Simulation summary

LaIr2Al2 in P4/nmm by PET-OMat-S (machine-learned potential) (remark: without LO-TO splitting) -> highest phonon wavenumber at q = 0 (without LO–TO splitting) 365 cm⁻¹